Formula	Space group	System	Functional	Electron affinity [eV]
Al$_{5}$PSb$_{4}$ (100) surface	I-4, tetragonal	9.5 Å thick film	LDA	4.64
Pb$_{3}$SeTe$_{2}$ (010) surface	Pmmn, orthorhombic	6.4 Å thick film	rSCAN	3.17
NaCNS	Pnma	(010) surface, 10.0 Å film	r²SCAN	1.26
Cl$_{3}$Li$_{2}$Tl	-	(010) surface slab, ~8 Å thick, indexed on the ordered crystal's axes, outermost Tl replaced by In	HISS+SOC	2.77
Al$_{2}$BaTe$_{4}$ (101) surface	P4/nbm, tetragonal	7.8 Å thick film	r²SCAN	3.22
BaS$_{3}$ (100) surface	Aea2, orthorhombic	3.4 Å thick film	PBEsol	3.20
Li$_{2}$O (001) surface	P4$_{2}$/mnm, tetragonal	13.8 Å thick film	r²SCAN	1.42
CdHgTe$_{2}$	-	(001) surface slab, ~12 Å thick, indexed on the ordered crystal's axes, outermost Te replaced by Se	PBEsol	4.26
Na3Ca2TaO6	Fddd	(001) surface, 14.6 Å film	PBEsol	0.99
AsGaIn$_{2}$P$_{2}$ (100) surface	I-4m2, tetragonal	8.2 Å thick film	TPSS	3.88
CSSc$_{2}$ (11-20) surface	P6$_{3}$/mmc, hexagonal	3.4 Å thick film	rev-vdW-DF2	3.13
FSeY (10-10) surface	P6$_{3}$/mmc, hexagonal	10.5 Å thick film	PBEsol	4.38